LDA predicts that orthorhombic MnCoRuSn (space group Pmmm) has a calculated electronic band gap of 0.00 eV.
PET-OMat-S (machine-learned potential) gives Fe6ZnGe (space group P4/mmm) a formation energy per atom of -0.05 eV atom⁻¹.
GGA-PBEsol predicts that cubic MnV<sub>4</sub>W (space group F-43m) has a softest optical mode frequency at q = 0 (negative if unstable) of 163.9 cm-1.
r2SCAN+SOC predicts that tetragonal Ca<sub>2</sub>AgAl<sub>7</sub> (space group P-4m2) (on the lattice of La2AgAl7) has a calculated electronic band gap of 0.00 eV.
r²SCAN gives hexagonal TiSi<sub>2</sub>C<sub>3</sub> (space group P6<sub>3</sub>mc) (+1% uniaxial strain along [0001]) an average transverse strain of -0.160 %.
r²SCAN gives tetragonal Sr<sub>2</sub>MnSnO<sub>6</sub> (space group I4/m) (+1.2% biaxial strain in the (001) plane) a softest optical mode frequency at q = 0 (negative if unstable) of -68.21 cm-1.
OFR2 gives tetragonal ordered W<sub>0.5</sub>Mo<sub>0.5</sub>Pt<sub>2</sub> (space group P4/mmm) (+0.8% uniaxial strain along [001]) an atomic volume of 15.2 Å³/atom.
HSE06 predicts that hexagonal NaBrF<sub>2</sub> (space group P6<sub>3</sub>/mmc) (on the lattice of NaClF2) has a calculated smallest direct gap of 3.134 eV.